gas-phase negative ion formation via e⁻ + C$_6$F$_{14}$ → CF$_3$CF$_2$CFCF$_2$CF$_2$CF$_3$ + F⁻ (parent molecule: perfluorohexane) was studied in PBE0-D3(BJ)//ωB97X-D3(BJ) (remark: not checked against measurements), where its thermodynamic energy threshold E$_{thr}$ at 0 K equals 1.39 eV.
Within r²SCAN+rVV10, the reaction N2H4 → NHNH2* + H* (dissociative adsorption) on Mo(110) with a 0.5 ML p(2×1) O overlayer in threefold hollow sites (1.12 nm² cell) (remark: not checked against measurements) is found to have a pre-reaction adsorption energy, negative when bound of -1.72 eV, a reaction energy with the separated reactants as the zero of energy, to the product of -1.85 eV and a product energy referenced to the separated reactants, at the energetically preferred site found of -2.62 eV.
A surface step running in the [010] direction on the (100) facet with aluminum termination of cubic nickel monoaluminide (space group #221) (unreconstructed, one layer high, from the vicinal (501) surface with terraces 14.3 Å wide, lowest-energy edge termination in PBEsol at midway chemical potentials, whose least coordinated atom is Al with 8 neighbours, with 0.5 fewer Al atoms per period than the crystal and its terraces would have) was studied in r²SCAN+rVV10 on rescaled PBEsol geometries (remark: such dipoles came out smaller than the few measured ones), where its step dipole moment per repeat unit (positive when it reduces the work function) equals -0.164 D.
Within G0W0 from r²SCAN + r²SCAN relaxation energies, interstitial Ni in CaF2 (space group Fm-3m) (remark: a lower state may be missing; less sure for a partly filled d or f shell; a charge may not be stable; the host's gap may be too narrow; the guest may have taken a host atom's site; not converged with the cell's size; not checked against measurements) is found to have a (0/−1) charge transition level above the VBM of 9.80 eV and a (−1/−2) charge transition level above the VBM of 10.31 eV.
Within HSE06 on r²SCAN geometries, Si-site Ni impurity at the Frank partial bounding an extrinsic stacking fault in cubic silicon (space group #227) (Burgers vector 1/3⟨111⟩, line along ⟨110⟩, fault plane (111), core structure: 5/7 ring, with every atom fourfold, one defect per 15.4 Å of line) (remark: the same calculation in r2SCAN missed its lab check) is found to have a defect–dislocation interaction energy at E$_F$ = E$_g$/2 above the VBM, attraction counted as positive, charge 0 at the core and -1 in bulk of 1.92 eV, a defect–dislocation interaction energy at defect charge q = 0, with attraction counted as positive of 1.92 eV and a defect–dislocation interaction energy at defect charge q = -1, with attraction counted as positive of 1.84 eV.
Within r²SCAN, a nitrogen dopant on an oxygen site adjacent to the hydrogen interstitial in monoclinic zirconia (space group #14) (charge +2, on the O site with 3 Zr at 2.05 to 2.16 Å) is found to have a ⟨q$_{Bader}$⟩ over 2 O atoms at 3.0 Å from the defect centre of -1.30 e, a Bader partial charge q on one oxygen atom lying 3.1 Å from the defect center of -1.33 e, a Bader partial charge q on one zirconium atom lying 3.2 Å from the defect center of 2.66 e, a Bader partial charge q on one oxygen atom lying 3.2 Å from the defect center of -1.30 e, a Bader partial charge q on one zirconium atom lying 3.3 Å from the defect center of 2.66 e and a Bader partial charge q on one zirconium atom lying 3.6 Å from the defect center of 2.66 e.
Within RPBE//rev-vdW-DF2, Al(C$_2$H$_5$)_ads + H_ads → Al_ads + C$_2$H$_6$_ads on aluminum-terminated RuAl(100) (remark: a lower minimum lies just before the saddle) is found to have a barrier height from the separately adsorbed reactants of 1.27 eV.
The oxygen interstitial in gallium phosphide (charge -2) was studied in r²SCAN, where its onsite force constant Φ$_{ii}$ of the oxygen atom along any direction equals 10.4 eV/Å².
BCl* → B* + Cl* on W(110) was studied in harmonic transition-state theory on RPBE//rev-vdW-DF2, where its log10 k$_f$(200 °C) in s⁻¹ equals 4.8, its log10 k$_f$(300 °C) in s⁻¹ equals 6.0, its log10 k$_f$(400 °C) in s⁻¹ equals 7.0 and its log10 of the backward rate constant in site⁻¹ s⁻¹ at 300 °C and unit coverages equals 4.4.
Within r²SCAN+rVV10, a freestanding (010)-oriented brookite (Pbca) TiO$_2$ film 4 cation layers thick (indexed on a 9.2 × 5.4 × 5.1 Å cell, bare) (remark: not checked against measurements; the k-mesh can miss a band edge) is found to have an ionisation potential averaged over the two faces of 7.71 eV, an electron affinity referenced to the mean vacuum level of the two surfaces of 4.36 eV and a calculated band-gap energy (counting any surface states) of 3.4 eV.
Mo 4-atom cluster on α-cristobalite SiO$_2$(101) with 4.9 F per square nanometre (unreacted with the surface) was studied in HSE06+D3(BJ)//r²SCAN+rVV10 (remark: the same calculation in r2SCAN+rVV10 missed its lab check; rests on an intact structure that is metastable against reacting with the surface; the flat form isn't level), where its energy of the heaped or upright form less the flat-lying form equals -0.66 eV.
polar orthorhombic (Pca21) HfO$_2$ (clamped to the polar phase's (111) plane at -1% biaxial strain, in its own lowest orientation) was studied in r²SCAN+rVV10, where its mean Bader charge on Hf atoms equals 2.73 e and its mean Bader charge on O atoms equals -1.36 e.
An In atom (bonded to 5 O; 3.65 Å from the defect) at an O vacancy (charge 0; the missing O was bonded to 3 In and 1 Zn; nearest metals Zn at 1.6 Å, In at 2.0 Å, In at 2.2 Å, In at 2.4 Å and In at 3.6 Å) in amorphous In-Ga-Zn oxide (In:Ga:Zn = 5:1:3) was studied in HSE06 on r²SCAN geometries (remark: such values missed their lab check, which had only other elements; a learned potential made the glass; it may ionize in a larger cell), where its nuclear quadrupole interaction constant C_Q(¹¹⁵In) equals -370 MHz.
the reaction Al(CH3)2* → Al(CH3)* + CH3* on Rh(211) was studied in r²SCAN+rVV10//rev-vdW-DF2 (remark: the same calculation in rev-vdW-DF2 missed its lab check; the slab's lower magnetic state isn't used), where its activation energy (E$_a$) relative to the adsorbed reactant state equals 0.05 eV.
The reaction Si-C + HCl → Si-Cl + H-C of one molecule with one Si-C bond in hydrogenated a-SiCN containing 39 atom % H (Si$_{36}$N$_{22}$C$_{28}$H$_{54}$ supercell) (at one 1.89 Å bond picked for a low transition state and for a low product, with the attacked Si bonded to 1 H, 1 N and 2 C, and the leaving C to 1 H and 3 Si at angles of 90°, 110° and 146° to the bond) was studied in PBE0-D3(BJ) on r²SCAN+rVV10 geometries (remark: the glass is a bond-switching model), where its calculated E$_g$(Γ) before the molecule arrives equals 5.49 eV, its calculated Γ-point band gap of the supercell in the pre-reaction complex equals 5.57 eV and its calculated product-state energy gap of the cell at the Gamma point equals 5.61 eV.
Within RPBE//r²SCAN+rVV10, the etch step *IrF3 + *F → IrF4(g) (the Ir is an adatom, and takes F from the terrace) on Ir(111) + 1.0 F nm⁻² (terrace) (1.02 nm² cell) (remark: not checked against measurements; a higher saddle may lie on the way; the open-shell product is less sure) is found to have an overall barrier including desorption (largest rise from any state to a later one) of 1.57 eV.
the gas-phase reaction Li(dmamp) → Li + dmamp (dmamp: 1-dimethylamino-2-methyl-2-propoxo) was studied in a collision-limit estimate on ωB97M-V//PBE0-D3(BJ) (remark: not checked against measurements), where its log10 of an upper bound on the high-pressure rate constant in s⁻¹ at 200 °C equals -28.5, its log10 of an upper bound on the high-pressure rate constant in s⁻¹ at 300 °C equals -20.5 and its log10 of an upper bound on the high-pressure rate constant in s⁻¹ at 400 °C equals -14.9.
A carbon dopant on an oxygen site adjacent to a vacant oxygen site in cubic indium oxide (charge +1, spin 1/2, about C1 symmetry, nucleus: O with 4 In at 2.12 to 2.26 Å, 2.92 Å from the atom with the most spin) was studied in HSE (remark: this charge is never the stable one), where its a$_{iso}$(¹⁷O) equals -26.8 MHz, its oxygen-17 anisotropic hyperfine constant b, defined by A∥ = a + 2b equals -8.73 MHz, its C$_Q$(¹⁷O) equals 1.86 MHz, its η equals 0.77, its net spin within the atom's Voronoi cell equals 0.049 electrons and its site-projected net spin of s character (PAW sphere) equals 0.003 electrons.
Within HSE, an O vacancy near the interface of amorphous HfO2 on amorphous In3GaZn2O8 (0.1 Å into the amorphous HfO2 from interface 2, at a site bonded to 2 Hf + 1 Zn) (remark: one site in one model; one charge is only metastable; a nearby site is lower; a lower state of another sort isn't counted; a lower structure may be missing; this method missed its lab check; includes rebonding) is found to have a mass-weighted atomic displacement on charge capture or emission, ΔQ (+2/0) of 23.0 amu^½ Å.
The etch step HCl(g) → Cl (on 1 W) + H (on 1 O) (HCl splitting its H-Cl bond, starting over W and O) on bare (001) surface of monoclinic WO$_3$ (1.08 nm² cell) was studied in HSE06-D3(BJ)//r²SCAN+rVV10 (remark: not checked against measurements), where its ΔE‡ relative to the adsorbed state equals 0.20 eV, its relative energy of the transition state, with the separated reactants as zero equals -0.38 eV, its reverse activation energy equals -0.03 eV and its largest cumulative energy rise between any state and a later one on the reaction pathway equals 0.22 eV.
lithium- and silicon-codoped wurtzite GaN, with 4.17% and 8.33% of cation sites occupied, respectively (stress-free, one quasi-random Ga42Si4Li2N48 cell) was studied in HSE (remark: not checked against measurements), where its lattice parameter a equals 3.166 Å and its cell length c equals 5.138 Å.
An O atom (neighbours Ga at 1.83 Å (which has 4 O), Zn at 1.98 Å (4 O), Zn at 2.10 Å (4 O), In at 2.23 Å (6 O)) in amorphous form of InGaZnO$_4$ (defect-free, quenched sample 8, 1 eV broadening, energy scale calibrated to ZnO's measured peak) was studied in r²SCAN with half a core hole (remark: not checked against measurements; a learned potential made the glass), where its σ$_{peak}$ (O K-edge absorption, 1st of 3 peaks) equals 0.91 Mb, its O K-edge XAS peak cross-section (peak 2 of 3) equals 1.20 Mb and its absolute height of the 3rd of 3 oxygen K-edge absorption peaks equals 0.53 Mb.
The reaction H* + H* → H2(g) (recombinative desorption) at two neighbouring top atoms (Ga-H and Ga-H) on H-covered GaN(0001), strained by −3.0% in its plane (H on three top atoms in four, 0.99 nm² cell) was studied in r²SCAN+rVV10, where its zero-point vibrational energy correction to the barrier height equals -0.08 eV and its zero-point energy correction to the reaction energy to the separated products equals -0.14 eV.
The reaction O-H* + Ru(PhEt)(Et-chd) → O-Ru(PhEt)(Et-chd·H)* (Ru(PhEt)(Et-chd) = (1-ethyl-1,4-cyclohexadiene)(ethylbenzene)ruthenium) on a-Ta$_2$O$_5$ with a surface OH coverage of 4.7 per nm² (1.27 nm² cell, gas at 10 Pa) was studied in transition-state theory on rev-vdW-DF2//r²SCAN+rVV10 (remark: this method missed its lab check on sticking probabilities; a lower path may exist; a structure isn't fully relaxed; one patch of a glass that a learned potential made; the path runs on past a lower product; the slab has a lower form; with estimated vibrations), where its base-10 logarithm of the reverse rate coefficient in s⁻¹ at 250 °C equals 12.0.
one H atom captured in an O vacancy in a-InGaZnO_x (In:Ga:Zn = 3:1:2) was studied in r²SCAN (remark: a learned potential made the glass; not checked against measurements; the RPA puts such levels lower in energy; leaves out sites that trap nothing; some of its traps are shallow in r2SCAN, and may ionise in a larger cell), where its std. dev. of the charge-state transition level ε(+1/-1) over sites equals 0.31 eV and its site-to-site variation (standard deviation) of the +1/-1 level, after any energetically favourable hop at each charge equals 0.24 eV.
Within GGA-PBEsol, Co on the Al site at the Σ5 (210)[001] symmetric tilt grain boundary of L1_2 Al$_3$Sc (0.89 solute atoms per nm²) (remark: not checked against measurements) is found to have a ΔE$_{seg}$, most stable site, referenced to the like site in bulk Al$_3$Sc (negative for binding) of -1.07 eV.
Within r²SCAN+rVV10, one Ti atom on free-standing monolayer 1T-PtSe2 with one Pt vacancy (at the transition state for passing through) is found to have an out-of-plane position relative to the sheet center plane of -1.16 Å, an atoms-in-molecules (AIM) charge on Ti of 1.58 e, a Hirshfeld spin population of Ti, N↑ − N↓ of 0.00 μB, a total spin moment M$_{tot}$ of 0 μB, a shortest Ti–Se distance d$_{min}$ of 2.44 Å and a shortest Ti–Pt distance d$_{min}$ of 2.50 Å.
Within harmonic transition-state theory on r²SCAN+rVV10//rev-vdW-DF2, the elementary step Si$_3$H$_8$* → SiH$_3$SiH$_2$SiH$_2$* + H* on the Ru/Si-terminated (110) surface of RuSi in the CsCl structure type (remark: the same calculation in rev-vdW-DF2 missed its lab check on barriers; an adsorbate has partly split; the surface itself rearranges; it probably has a faster way to split) is found to have a log10 k$_f$(200 °C) in s⁻¹ of 4.5, a log10 k$_f$(300 °C) in s⁻¹ of 5.9, a log10 k$_f$(400 °C) in s⁻¹ of 6.8 and a log10 of the backward rate constant in site⁻¹ s⁻¹ at 300 °C and unit coverages of 7.0.
polar orthorhombic (Pca21) HfO2 with Ce on 6.25% of the cation sites (clamped to the polar phase's (001) plane at 0% biaxial strain, in its own lowest orientation, one quasi-random Hf30Ce2O64 cell) was studied in r²SCAN+rVV10, where its mean Bader charge on Ce atoms equals 2.41 e, its mean Bader charge on Hf atoms equals 2.73 e and its mean Bader charge on O atoms equals -1.36 e.
Within r²SCAN+rVV10, tetragonal (P42/nmc) ZrO2 with Zn on 3.12% of the cation sites and compensating vacancies on 1.56% of the O sites (clamped to the polar phase's (111) plane at 0% biaxial strain, in its own lowest orientation, one quasi-random Zr31ZnO63 cell) is found to have an average volume per cation of 33.62 Å^3 and an average biaxial film stress σ$_f$ (compressive negative) of 0.5 GPa.
The (0001) double Shockley stacking fault (6,2) in hexagonal silicon carbide (space group #186) (4H polytype, Zhdanov numbers counted towards the Si face, repeated every 50 Å) was studied in HSE06 on r²SCAN geometries, where its calculated bandgap narrowing equals 0.700 eV, its valence band maximum relative to that of the perfect crystal equals 0.038 eV, its CBM shift relative to the perfect crystal equals -0.661 eV and its calculated band gap of the unfaulted crystal equals 3.139 eV.
a free-standing (0001) film of 2 cation layers cut from wurtzite (P63mc) AlN (2×2 cell, with 3 × (F⁻ added on the positive face and H⁺ added on the negative face) per 33 Å² cell) was studied in r²SCAN+rVV10 (remark: the same calculation in HSE06 missed its lab check; sensitive to the arrangement of H; the k-mesh can miss a band edge), where its ionization energy from the bulk VBM at the positive polar surface equals 9.32 eV and its ionization energy from the bulk VBM at the negative polar surface equals 4.91 eV.